Formula & Space group & Functional & Result \\
\hline
K2CoSiO4 & Pca21 & r2SCAN+U & distance to the next valence band of its spin 0.00 eV \\
LaMnInSe3 & Pnma & r2SCAN+rVV10 & electron density of states mass 2.7 m_e; effective density of conduction states at 300 K 1.1e+20 per cm³; distance to the next conduction band of its spin 0.00 eV; hole mass 1.3 m_e; hole density of states mass 1.1 m_e; effective density of valence states at 300 K 2.9e+19 per cm³ \\
GaZn5Ba6 & No. 65 & DFT-r2SCAN & plasma frequency 3.60 eV; rms Fermi velocity 5.10 ×10⁵ m/s; resistivity times mean free path 20.2 ×10⁻¹⁶ Ω m²; lowest plasma frequency 3.21 eV; highest plasma frequency 3.88 eV; resistivity times mean free path along best axis 17.5 ×10⁻¹⁶ Ω m² \\
ZrY3Na3S8 & No. 166 & r2SCAN shifted to the HSE06 gap & onset of direct absorption at 1 per μm 3.00 eV; calculated onset above band gap 0.20 eV; onset of direct absorption at 10 per μm 3.58 eV; direct absorption at 589 nm 0.00 per μm; efficiency of an ideal solar cell 0.5 μm thick by direct absorption 4.5 % \\